{"compound": "cubic Be2Li intermetallic", "space_group": "Fd-3m", "system": "neutral Li on the Be site, 48-atom simulation cell, Be-rich chemical potentials", "method": "GGA-PBE", "formation energy [eV]": 0.52}